Simulation summary

Ti3CS [Cmcm] by r2SCAN → R at λ = 450 nm 45 %, R at λ = 550 nm 53 %, R at λ = 633 nm 55 %, R at λ = 650 nm 55 %
Fe-Pd-Au compound FePd5Au2 [I4/mmm] by r2SCAN → R at λ = 450 nm 58 %, R at λ = 550 nm 62 %, R at λ = 633 nm 65 %, R at λ = 650 nm 65 %
Nb2PTe2 [R-3m] by r2SCAN+rVV10 → R at λ = 450 nm 44 %, R at λ = 550 nm 51 %, R at λ = 633 nm 45 %, R at λ = 650 nm 43 %
V-Mo-Ru compound V3Mo3Ru [P21/m] by r2SCAN → R at λ = 450 nm 59 %, R at λ = 550 nm 61 %, R at λ = 633 nm 63 %, R at λ = 650 nm 63 %
barium nickel tin antimonide (BaNi2SnSb) [P4/nmm] by r2SCAN → R at λ = 450 nm 29 %, R at λ = 550 nm 34 %, R at λ = 633 nm 49 %, R at λ = 650 nm 50 %
Mn-Fe-Rh-Ga compound MnFeRh4Ga2 [P4/mmm] by r2SCAN → R at λ = 450 nm 51 %, R at λ = 550 nm 51 %, R at λ = 633 nm 52 %, R at λ = 650 nm 53 %
Sc-Co-Rh compound Sc3CoRh2 [P4/mmm] by r2SCAN → R at λ = 450 nm 39 %, R at λ = 550 nm 39 %, R at λ = 633 nm 50 %, R at λ = 650 nm 52 %
zirconium ruthenium boride (Zr3RuB7) [Cmcm] by r2SCAN → R at λ = 450 nm 46 %, R at λ = 550 nm 48 %, R at λ = 633 nm 50 %, R at λ = 650 nm 50 %
Ti-Pd-Au compound Ti2Pd3Au [P4mm] by r2SCAN → R at λ = 450 nm 51 %, R at λ = 550 nm 50 %, R at λ = 633 nm 49 %, R at λ = 650 nm 49 %
Sr-Ga-Bi compound Sr4Ga2Bi5 [P2/m] by r2SCAN+rVV10 → R at λ = 450 nm 49 %, R at λ = 550 nm 49 %, R at λ = 633 nm 46 %, R at λ = 650 nm 44 %
Ba6RhPdIn [P312] by r2SCAN → R at λ = 450 nm 36 %, R at λ = 550 nm 42 %, R at λ = 633 nm 49 %, R at λ = 650 nm 50 %
scandium hafnium gold nitride (Sc2HfAuN) [P4/mmm] by r2SCAN → R at λ = 450 nm 54 %, R at λ = 550 nm 47 %, R at λ = 633 nm 41 %, R at λ = 650 nm 39 %
Sc-Rh-Pt-Al compound Sc2RhPtAl4 [Amm2] by r2SCAN → R at λ = 450 nm 47 %, R at λ = 550 nm 51 %, R at λ = 633 nm 55 %, R at λ = 650 nm 56 %
platinum indium germanide (PtIn6Ge2) [P-62m] by r2SCAN → R at λ = 450 nm 75 %, R at λ = 550 nm 75 %, R at λ = 633 nm 75 %, R at λ = 650 nm 75 %
SrCu2Ge2 [I4/mmm] by r2SCAN → R at λ = 450 nm 43 %, R at λ = 550 nm 39 %, R at λ = 633 nm 34 %, R at λ = 650 nm 33 %
GeNbS3 [Pnma] by r2SCAN+rVV10 → R at λ = 450 nm 22 %, R at λ = 550 nm 31 %, R at λ = 633 nm 31 %, R at λ = 650 nm 30 %
Pd-Cu-Au compound Pd4CuAu4 [I4/mmm] by r2SCAN → R at λ = 450 nm 53 %, R at λ = 550 nm 59 %, R at λ = 633 nm 63 %, R at λ = 650 nm 64 %
Rh-Ga-Al compound Rh6GaAl5 [Cmmm] by r2SCAN → R at λ = 450 nm 43 %, R at λ = 550 nm 43 %, R at λ = 633 nm 46 %, R at λ = 650 nm 47 %
KYB12 [Fm-3m] by r2SCAN → R at λ = 450 nm 33 %, R at λ = 550 nm 35 %, R at λ = 633 nm 31 %, R at λ = 650 nm 30 %
Y-Nb-Pt compound YNbPt6 [P4/mmm] by r2SCAN → R at λ = 450 nm 63 %, R at λ = 550 nm 62 %, R at λ = 633 nm 57 %, R at λ = 650 nm 57 %
Ti-Rh-Cu compound TiRh2Cu [Pmmn] by r2SCAN → R at λ = 450 nm 61 %, R at λ = 550 nm 59 %, R at λ = 633 nm 52 %, R at λ = 650 nm 52 %
Y2Ni4CuP3 [P-4m2] by r2SCAN → R at λ = 450 nm 41 %, R at λ = 550 nm 42 %, R at λ = 633 nm 51 %, R at λ = 650 nm 52 %
Pd-Pt-Cu compound PdPtCu2 [Cmmm] by r2SCAN → R at λ = 450 nm 55 %, R at λ = 550 nm 59 %, R at λ = 633 nm 66 %, R at λ = 650 nm 66 %
CuFe2Se4 [Fd-3m] by r2SCAN → R at λ = 450 nm 40 %, R at λ = 550 nm 40 %, R at λ = 633 nm 39 %, R at λ = 650 nm 38 %